First-principles data

[PET-OMat-S (machine-learned potential)] Zr₃NiAuCuAl₃ in #174: ΔEf = -0.6 eV/atom
[DFT-LDA] Sc3IrRuTl in I4/mmm: ΔEf = -0.7 eV/atom
[r²SCAN] AgGa₄AlSe₈ in #111: ΔEf = -0.7 eV/atom
[LAK] SrBi₂O₆ in #162: ΔEf = -1.5 eV/atom
[vdW-DF2] PdSnSe₄ in #12: ΔEf = -0.2 eV/atom
[HSE] NiZnAl in #47: ΔEf = -0.4 eV/atom
[rVV10] TiSSe in #31: ΔEf = -1.3 eV/atom
[r²SCAN] anti-CdCl2-type yttrium hypocarbide: ΔEf = -0.5 eV/atom
[GGA-PBEsol] Lu₂InSn₃O₆ in #12: ΔEf = -2.1 eV/atom
[GAM] Al6GaN3As4 in R3m: ΔEf = 0.3 eV/atom
[HSE] CaIrZn in #74: ΔEf = -0.4 eV/atom
[GGA-PBEsol] BaSr₂Cu₃O₆ in #12: ΔEf = -1.7 eV/atom